Computed values

Compound	System	Theory	Remark	Result
α-cristobalite SiO2(101) with 4.9 single silanols per nm²	reaction O-GeMe3* + O3 → O-GeMe2(OOOMe)* (oxidant's insertion; following O-H* + GeMe4 → O-GeMe3* + CH4; the grafted Ge is bonded to one O of the surface), 1.63 nm² cell	r2SCAN+rVV10	not checked against measurements; one determinant describes ozone poorly	energy barrier measured from the adsorbed state 0.85 eV; transition state energy with respect to the isolated reactants 0.57 eV; activation energy of the reverse reaction 3.10 eV; overall energy barrier (largest rise from any state to a later one) 0.85 eV
Si(111)-H surface	reaction GeCl2(g) + H* → GeHCl2* (insertion in a surface bond) at a surface Si atom, surface supercell of 1.15 nm²	HSE06-D3(BJ)//r2SCAN+rVV10	not checked against measurements	energy barrier measured from the adsorbed state 1.09 eV; transition state energy with respect to the isolated reactants 0.50 eV; activation energy of the reverse reaction 1.66 eV; overall energy barrier (largest rise from any state to a later one) 1.09 eV
2×1 reconstruction of the clean Ge(001) surface	reaction Si2H6(g) → Si2H5* + H* (dissociative adsorption) at neighbouring atoms of two dimers in one row (bare Ge and bare Ge), surface supercell of 2.56 nm²	RPBE//r2SCAN+rVV10	r2SCAN+rVV10 missed its lab check on barriers	energy barrier measured from the adsorbed state 0.50 eV; transition state energy with respect to the isolated reactants 0.75 eV; activation energy of the reverse reaction 1.27 eV; overall energy barrier (largest rise from any state to a later one) 0.75 eV
hydroxylated α-Al2O3(0001), with 15.3 bridging OH per nm²	reaction O-H* + SiH2(NMe2)2 → O-SiH2(NMe2)* + HNMe2 (first ligand exchange), 1.37 nm² cell	r2SCAN+rVV10	this method missed its lab check on barriers	reaction barrier with respect to the adsorbed initial state 0.61 eV; E_TS relative to the separated reactants -0.07 eV; back-reaction barrier from the surface-bound products 1.23 eV; overall ΔE‡ including the desorption step (greatest rise from any state to any that follows it) 0.67 eV